compound	space group	system	method	remark	base-10 logarithm of the formula-unit diffusion coefficient for net, non-tracer transport parallel to c, in cm²/s, at 100 °C	base-10 logarithm of the formula-unit diffusion coefficient for net, non-tracer transport parallel to c, in cm²/s, at 300 °C	base-10 logarithm of the formula-unit diffusion coefficient for net, non-tracer transport parallel to c, in cm²/s, at 400 °C
orthorhombic titanium monosilicide (TiSi)	No. 62	stoichiometric crystal	PBEsol + transition-state theory with r2SCAN vibrations	the same calculation in r2SCAN missed its lab check on diffusion in compounds; leaves out a mechanism that could be faster; a lower path may exist	-78.4	-50.6	-42.9